First-principles data

[SOGGA] TiTaNbAl in F-43m, on the lattice of TiTaMoAl: DOS within ~0.2 eV of EF = 0.849 states/eV per atom, average band velocity magnitude at EF = 3.109 10⁵ m/s
[HSE06] Hf₃TiCN₃ in Immm: DOS within ~0.2 eV of EF = 0.243 states/eV per atom
[r²SCAN] Mg₄IrCu in I422: DOS within ~0.2 eV of EF = 0.205 states/eV per atom
[r²SCAN] InGaPSb in P3m1, -3% biaxial strain in the (0001) plane, other dimensions held: DOS within ~0.2 eV of EF = 0.156 states/eV per atom, average band velocity magnitude at EF = 3.720 10⁵ m/s, E_strain = 20.87 meV atom⁻¹, mean in-plane stress (negative in compression) = -4.158 GPa
[vdW-DF3-opt1] HfTiZn2 in Fm-3m: DOS within ~0.2 eV of EF = 0.329 states/eV per atom, average band velocity magnitude at EF = 2.892 10⁵ m/s
[PBEsol] Cd₄SSeTe₂ in R3m, at 3 GPa: DOS within ~0.2 eV of EF = 0.260 states/eV per atom
[SCAN] HfTe in P6̄m2: DOS within ~0.2 eV of EF = 0.120 states/eV per atom
[r²SCAN] TiAuZn₄ in P6/mmm: DOS within ~0.2 eV of EF = 0.484 states/eV per atom, intraband plasma frequency ωp (isotropic average) = 4.941 eV, intraband plasma frequency ωp (E ∥ ab) = 4.357 eV, unscreened plasma frequency along c = 5.941 eV, mean ρ0 × λ over crystal directions = 11.46 10⁻¹⁶ Ω m², resistivity–mean free path product in the basal plane = 13.76 10⁻¹⁶ Ω m²
[r²SCAN] Zr2InC in R-3m: DOS within ~0.2 eV of EF = 0.260 states/eV per atom, average band velocity magnitude at EF = 5.916 10⁵ m/s, intraband plasma frequency ωp (isotropic average) = 3.978 eV, intraband plasma frequency ωp (E ∥ ab) = 4.596 eV, unscreened plasma frequency along c = 2.287 eV, mean ρ0 × λ over crystal directions = 20.32 10⁻¹⁶ Ω m²
[PBEsol] Ge₂Sn₅Si in Cmm2, +3% biaxial strain in the (001) plane: DOS within ~0.2 eV of EF = 0.139 states/eV per atom, E_strain = 12.61 meV atom⁻¹, mean in-plane stress (negative in compression) = 2.034 GPa
[HSE06] La₂CdO₂ in I4/mmm, on the lattice of La2ZnO2: DOS within ~0.2 eV of EF = 0.388 states/eV per atom
[r²SCAN] V₄ZnGeC₂ in P6̄m2: DOS within ~0.2 eV of EF = 0.570 states/eV per atom
[r²SCAN] Ir₃Cu in R3̄m, on the lattice of Ir3Pt: DOS within ~0.2 eV of EF = 0.843 states/eV per atom, average band velocity magnitude at EF = 5.360 10⁵ m/s
[r²SCAN] Zr₂TaNbGe₂ in Immm, -3% biaxial strain in the (001) plane: DOS within ~0.2 eV of EF = 0.415 states/eV per atom, E_strain = 37.45 meV atom⁻¹, mean in-plane stress (negative in compression) = -11.40 GPa
[PBEsol] ZrCu3S4 in I-42m: DOS within ~0.2 eV of EF = 1.073 states/eV per atom, C11 = 85.57 GPa, C12 = 89.69 GPa, C13 = 84.47 GPa, C33 = 92.88 GPa, C44 = -2.99 GPa
[r²SCAN] Ti2WIn in P4/mmm: DOS within ~0.2 eV of EF = 0.588 states/eV per atom, average band velocity magnitude at EF = 3.618 10⁵ m/s
[AM05] Zr2NiIn in P4/mmm (remark: doubtful): DOS within ~0.2 eV of EF = 1.047 states/eV per atom
[r²SCAN] NbSe₄ in P4/mcc: DOS within ~0.2 eV of EF = 0.249 states/eV per atom
[r2SCAN+D3(BJ)-ATM+SOC] WPtAg in P4/nmm, +1.2% biaxial strain in the (001) plane: DOS within ~0.2 eV of EF = 0.393 states/eV per atom, E_strain = 5.228 meV atom⁻¹, mean in-plane stress (negative in compression) = 4.309 GPa
[vdW-DF-C09] Ru4PdSi5 in P4/mmm: DOS within ~0.2 eV of EF = 0.203 states/eV per atom
[HSE06] Mg₃CuNi₂In₃ in P6̄2m: DOS within ~0.2 eV of EF = 0.251 states/eV per atom
[LDA] AgPdIn2Bi2 in F222: DOS within ~0.2 eV of EF = 0.432 states/eV per atom
[PBEsol] Co₂Al₂Si in P3̄m1: DOS within ~0.2 eV of EF = 0.609 states/eV per atom, shear modulus (VRH average) = 100.8 GPa, VRH-averaged elastic modulus E = 253.1 GPa, C11 = 303.2 GPa, C12 = 136.1 GPa, C13 = 90.66 GPa
[LDA] Nb₅Mo in Cmmm: DOS within ~0.2 eV of EF = 1.232 states/eV per atom